{"compound": "Ag1 Ba2 Br6 Li1", "space_group": "No. 146", "method": "MACE-MPA-0 (machine-learned potential)", "shear modulus (Hill average) [GPa]": 3.97, "Young's modulus (Hill average) [GPa]": 10.81, "elastic constant C11 [GPa]": 23.43, "elastic constant C12 [GPa]": 16.32, "elastic constant C13 [GPa]": 8.47, "elastic constant C33 [GPa]": 13.63}
{"compound": "Ti3NbGa2N2", "space_group": "P3m1", "method": "MACE-MPA-0 (machine-learned potential)", "volume [Å³ per atom]": 13.3}
{"compound": "Ba1 Ca1 Mg2", "space_group": "No. 123", "method": "MS0", "formation energy [eV per atom]": -0.01}
{"compound": "Ni1 Si1 Y1", "space_group": "No. 129", "method": "r²SCAN", "lowest optical phonon at the zone centre (negative if imaginary) [cm⁻¹]": 107.3}